DFT results

Cu4NiSn [C2] was studied in DFT-PBEsol, where its lowest zone-center optical phonon frequency (negative if imaginary) equals 93.31 cm^-1. Within LDA (VWN), PtCu4Ni2 [P-1] is found to have an electronic density of states near the Fermi level (within about 0.2 eV) of 0.731 states/eV per atom. Within MACE-MPA-0 (machine-learned potential), Sn2CoNi9 [P4/mmm] is found to have a formation energy from the elements of -0.10 eV/atom. Pt8Cu [I4/mmm] was studied in EAM (force field), where its lowest zone-center optical phonon frequency (negative if imaginary) equals 83.04 cm^-1. Within DFT-PBEsol, CoReAs2 [P63/mmc] is found to have a lowest zone-center optical phonon frequency (negative if imaginary) of 84.84 cm^-1. Within DFT-PBEsol, Sr2Fe2BiSbN [Cm] is found to have a mean bond length between the Sb site and its 3 nearest neighbours of 2.575 Å. TiZrCN [P4/mmm] was studied in DFT-PBEsol, where its formation energy from the elements equals -1.43 eV/atom. Within DFT-PBEsol, Pb3Si3N8 [P-6] (remark: doubtful: the gap is so narrow that the bands may be crossed or inverted) is found to have a computed bandgap energy of 0.05 eV. Mn4FePtNi4 [P4mm] (under biaxial strain of +1.6% in the (001) plane, other dimensions fixed) was studied in DFT-PBEsol, where its electronic density of states near the Fermi level (within about 0.2 eV) equals 0.862 states/eV per atom, its spin polarization near EF equals -27.39 %, its largest atomic spin magnetic moment equals 3.485 μ_B, its E_strained − E_unstrained equals 7.351 meV atom⁻¹ and its ⟨σ∥⟩ (tension positive) equals 5.877 GPa. Pb5MgSe3Te3 [P3m1] was studied in DFT (r2SCAN), where its directional harmonic mean hole mass ⟨1/mh*⟩⁻¹ equals 0.159 mₑ. Within DFT-PBEsol, YSc2Sn4 [Immm] is found to have an electronic density of states near the Fermi level (within about 0.2 eV) of 0.516 states/eV per atom, a polycrystalline shear modulus in the Voigt-Reuss-Hill approximation of 15.31 GPa, a Young's modulus E in the Hill approximation of 42.58 GPa, a ν_VRH of 0.391, a polycrystalline P-wave velocity of 3.695 km s⁻¹ and a polycrystalline transverse sound velocity of 1.567 km s⁻¹. Within PET-OMat-S (machine-learned potential), Mn2Fe3Pt2Ni3 [P4/mmm] is found to have an average volume per atom of 12.8 Å³ per atom. Within DFT (r2SCAN), PbSnCdSe3 [P21/m] is found to have a directional harmonic mean hole mass ⟨1/mh*⟩⁻¹ of 0.408 mₑ. Within HSE06+BSE, Ba3Y4O9 [R3] (+2% (10-10) biaxial strain) is found to have a n(589 nm) with excitonic effects of 2.085. Within DFT (r2SCAN), LaNiSn2 [Cmcm] is found to have an average volume per atom of 23.6 Å³ per atom. InBiSe2 [R3m] (R3m order with 55% unlike pairs) was studied in DFT (r2SCAN), where its computed bandgap energy equals 0.46 eV. Within OFR2, MoPtAl [Cmmm] (remark: doubtful: it includes the strain energy of another functional's geometry) is found to have a formation energy from the elements of -0.40 eV/atom. Within DFT (r2SCAN), Ga2AlB2N5 [Imm2] is found to have an a-axis length of 2.896 Å, a cell length b of 14.47 Å, a c of 4.209 Å, a ρ_calc of 4.859 g cm⁻³, a ⟨dNN⟩ of 1.693 Å and a smallest first-neighbour distance of gallium of 1.904 Å. Within DFT-PBEsol, Rb2NaTa3O9 [P-3m1] (same cell size and shape as K2NaTa3O9) is found to have a ⟨dNN⟩ of 2.150 Å and a mean bond length between the Rb site and its 12 nearest neighbours of 2.819 Å. Within DFT (r2SCAN), MgSc2Co [P4/mmm] is found to have a C12 of 26.66 GPa, a C13 of 40.86 GPa, a C33 of 89.93 GPa, a C44 of 57.87 GPa, a largest atomic spin magnetic moment of 1.440 μ_B and a ν_VRH of 0.221. InF3 [R-3c] (under biaxial strain of -3% in the (0001) plane, other dimensions fixed) was studied in PBE0@PBE, where its computed bandgap energy equals 7.24 eV. In experiments on unstrained InF3 (R-3c), the band gap is 8.2 eV. Within HISS, C12H12Cl4N2Ni [P-1] is found to have a computed bandgap energy of 3.01 eV. Within TM, SrPtAu4 [P-6m2] is found to have an electronic density of states near the Fermi level (within about 0.2 eV) of 0.264 states/eV per atom. Zr6AlSnC2 [Fm-3m] was studied in DFT-PBEsol, where its average volume per atom equals 18.2 Å³ per atom.